DFT results

Formula, Case, Method, Remark, ¹¹⁵In NMR quadrupolar coupling parameter C_Q [MHz], Asymmetry η_Q of the quadrupole coupling tensor
amorphous InGaZnO4 of low density (5.53 g/cm³), "In atom (with a share of the trapped electrons; neighbours O at 2.11, 2.14, 2.21, 2.24 and 2.34 Å; nearest metal In at 3.03 Å; 4.46 Å from the defect) at interstitial H (charge -1; as a hydroxyl; nearest metals Ga at 2.4 Å, In at 2.8 Å, In at 2.8 Å, Ga at 2.9 Å and Zn at 2.9 Å)", r2SCAN meta-GGA, "such values missed their lab check, which had only other elements; a learned potential made the glass; it may ionize in a larger cell; metals trap two of the electrons, and in HSE06 such forms are almost never as stable as charge +1; includes a lasting rearrangement of the glass", 148, 0.32